First-principles data

reaction Rh(EtCp)(cod)* + O* → Rh(cyclo[CCH2CH2CHCHCH2CH2CH])(EtCp)* + OH* on Rh(100), cod: 1,5-cyclooctadiene
functional: harmonic transition-state theory on optB88-vdW//rev-vdW-DF2
remark: the same calculation in rev-vdW-DF2 missed its lab check on barriers; an adsorbate's ring lies on the surface, and has nearly left its metal
log10 of the backward rate constant in s⁻¹ (300 °C, per site at unit coverages): -13.9

reaction MoCp2Cl2* + Si(CH3)3* → MoCp2Cl* + SiCl(CH3)3* on Mo(110)
functional: harmonic transition-state theory on rev-vdW-DF2
remark: this method missed its lab check on barriers; an adsorbate's ring lies on the surface, and has nearly left its metal; the barrier may be far too high, as the path may not begin at the reactant's lowest pose
log10 of the backward rate constant in s⁻¹ (300 °C, per site at unit coverages): -27.4

reaction Ti(N(CH3)2)2Cl2* + SiI3* → Ti(N(CH3)2)2Cl* + SiClI3* on Si-terminated C49-TiSi2(021) (axes a < c < b)
functional: harmonic transition-state theory on r2SCAN+rVV10//rev-vdW-DF2
remark: the same calculation in rev-vdW-DF2 missed its lab check on barriers; further bonds break past the saddle
log10 of the backward rate constant in s⁻¹ (300 °C, per site at unit coverages): 13.1

I2* → 2 I* on Co/Si-terminated CoSi2(110)
functional: harmonic transition-state theory on RPBE//rev-vdW-DF2
remark: no saddle, as the path falls straight to the products; a reactant or product has no intact minimum
log10 of the backward rate constant in s⁻¹ (300 °C, per site at unit coverages): -0.3

reaction Ru(C6H6)(chd)* → Ru(cyclo[CCHCHCHCHCH])(chd)* + H* on Ru(0001), chd: 1,3-cyclohexadiene
functional: harmonic transition-state theory on optB88-vdW//rev-vdW-DF2
remark: the same calculation in rev-vdW-DF2 missed its lab check on barriers; an adsorbate's ring lies on the surface, and has nearly left its metal
log10 of the backward rate constant in s⁻¹ (300 °C, per site at unit coverages): -14.0

the reaction AlH(CH3)2* → Al(CH3)2* + H* on Al-terminated RuAl(100) precovered with 1.9 PF3 per nm², 1.07 nm² cell
functional: harmonic transition-state theory on rev-vdW-DF2
remark: this method missed its lab check on clean surfaces' barriers
log10 of the backward rate constant in s⁻¹ (300 °C, per site at unit coverages): 9.1
log10 of the reaction probability per collision from the gas (300 °C, if the layer doesn't block it): 0.0

H2* + F* → HF* + H* on Al/Rh-terminated RhAl(110) with a F precoverage of 9.9 per nm², slab cell with a surface area of 1.01 nm²
functional: harmonic transition-state theory on rev-vdW-DF2
remark: this method missed its lab check on clean surfaces' barriers; the surface itself rearranges; the layer rearranges into a lower form than its reference; the layer has a lower arrangement that the search missed; the barrier may be too high, as the path starts above the reactants' lowest state; the search may have missed a lower arrangement of the layer; may include a further rebuilding of the surface; only an estimate, as no saddle converged
log10 of the backward rate constant in s⁻¹ (300 °C, per site at unit coverages): 6.1

reaction cyclo[C(CH3)(NCH3)N(CH3)SiH2]* → SiH2C(CH3)(NCH3)2* on Ni/Si-terminated NiSi(010) (axes b < a < c)
functional: harmonic transition-state theory on optB88-vdW//rev-vdW-DF2
remark: the same calculation in rev-vdW-DF2 missed its lab check on barriers; the barrier may be far too high, as the path may not begin at the reactant's lowest pose; only an estimate, as no saddle converged
log10 of the backward rate constant in s⁻¹ (300 °C): 4.3

SiBr2CH3(ads) → SiBrCH3(ads) + Br(ads) on hexagonal MoSi2(10-11) (Si termination)
functional: harmonic transition-state theory on optB88-vdW//rev-vdW-DF2
remark: the same calculation in rev-vdW-DF2 missed its lab check on barriers; the surface itself rearranges; no saddle, as the path falls straight to the products
log10 of the backward rate constant in s⁻¹ (300 °C, per site at unit coverages): 4.6

the reaction Ir(EtCp)(cod)* + O* → Ir(cyclo[CCH2CH2CHCHCH2CH2CH])(EtCp)* + OH* on Ir(111), cod: 1,5-cyclooctadiene
functional: harmonic transition-state theory on r2SCAN+rVV10//rev-vdW-DF2
remark: the same calculation in rev-vdW-DF2 missed its lab check on barriers; an adsorbate's ring lies on the surface, and has nearly left its metal; a lower path, on which other bonds change too, may exist
log10 of the backward rate constant in s⁻¹ (300 °C, per site at unit coverages): -16.8

CH3CHCH2* → CH3CCH2* + H* on θ-CuAl2(101) (Al/Cu-terminated)
functional: harmonic transition-state theory on RPBE//rev-vdW-DF2
log10 of the backward rate constant in s⁻¹ (300 °C, per site at unit coverages): 1.2
log10 of the reaction probability per collision from the gas (300 °C): -17.6

SiH2I2* dissociation to SiH2I* + I* on the (112) face of Si-terminated tetragonal WSi2 carrying 4.8 CH3 per nm², slab cell with a surface area of 1.24 nm²
functional: harmonic transition-state theory on rev-vdW-DF2
remark: this method missed its lab check on clean surfaces' barriers; the surface itself rearranges; the barrier may be too high, as the path starts above the reactants' lowest state; the layer rearranges into a higher form than its reference, and a lower one may exist
log10 of the backward rate constant in s⁻¹ (300 °C, per site at unit coverages): 1.1

reaction Hf(NH2)CpCl2* → Hf(NH2)CpCl* + Cl* on Hf/N-terminated HfN(100)
functional: harmonic transition-state theory on RPBE//rev-vdW-DF2
remark: a lower minimum than the products' lies just after the saddle
log10 of the backward rate constant in s⁻¹ (300 °C, per site at unit coverages): 6.9

reaction Al(iPr-amd)(C2H5)2* → Al(iPr-amd)(C2H5)* + C2H5* on Al/Cu-terminated η2-CuAl(001) (axes b < c < a), iPr-amd: N,N'-diisopropylacetamidinate
functional: harmonic transition-state theory on RPBE//rev-vdW-DF2
remark: the barrier may be too low, as DFT didn't follow the whole path
log10 of the backward rate constant in s⁻¹ (300 °C, per site at unit coverages): 0.8
log10 of the reaction probability per collision from the gas (300 °C): -21.1

reaction SiH3CH3* → CH3* + SiH3* on Si-terminated PtSi(011) (axes b < a < c) precovered with 17.7 Pt per nm², slab cell with a surface area of 1.58 nm²
functional: harmonic transition-state theory on r2SCAN+rVV10//rev-vdW-DF2
remark: the same calculation in rev-vdW-DF2 missed its lab check on clean surfaces' barriers; a bond is so stretched that an adsorbate may be little more than its pieces; only an estimate, as no saddle converged
log10 of the backward rate constant in s⁻¹ (300 °C, per site at unit coverages): -5.0

reaction SiH2Cl2* → SiH2Cl* + Cl* on Si-terminated TaSi2(10-12) precovered with 9.2 Cl per nm², slab cell with a surface area of 1.53 nm²
functional: harmonic transition-state theory on optB88-vdW//rev-vdW-DF2
remark: the same calculation in rev-vdW-DF2 missed its lab check on clean surfaces' barriers; the surface itself rearranges; the layer rearranges into a higher form than its reference, and a lower one may exist; an adsorbed state may be short-lived; the layer has a lower arrangement that the search missed; counts from the reactant's rearranged layer; the top may be too high, as its layer is in a higher form than the reactant's; may include a further rebuilding of the surface; the layer is metastable; only an estimate, as no saddle converged
log10 of the backward rate constant in s⁻¹ (300 °C, per site at unit coverages): -3.4